{"compound": "decomposition step of surface-bound cyclic C(CH2CH3)CH2CH2CH2CHCH to cyclic C(CH2CH3)CH2CH2CHCHCH plus adsorbed H on Mo(111)", "method": "rev-vdW-DF2", "remark": "not checked against measurements", "reaction energy (each species adsorbed separately) [eV]": -0.48}
{"compound": "the reaction Ru(CH3)* + H* → Ru* + CH4* on Ru(0001)", "method": "RPBE//rev-vdW-DF2", "remark": "this method puts whole depositions too far uphill", "reaction energy (each species adsorbed separately) [eV]": 0.26}